crystal; space group; theory; result
AsSb; C2/m, No. 12; r²SCAN+D3(BJ); density of states within about 0.2 eV of the Fermi level 0.070 states/eV per atom
TiV5C4; P4/m, No. 83; SevenNet-l3i5 (machine-learned potential); bulk modulus 208 GPa